LAK on r²SCAN geometries gives an O atom (bonded to 2 Ga and 1 Zn; 3.26 Å from the defect) at an O vacancy holding one H (charge +1; as H on metal; the missing O was bonded to 1 In, 1 Ga and 1 Zn; nearest metals Ga at 1.7 Å, Zn at 2.0 Å, In at 2.3 Å, Ga at 2.8 Å and Ga at 3.3 Å) in amorphous InGaZnO4 of low density (5.53 g/cm³) (remark: such values missed their lab check; a learned potential made the glass; includes a lasting rearrangement of the glass; the sign means little, as η is near 1) a quadrupole coupling C_Q of ¹⁷O of -4.18 MHz.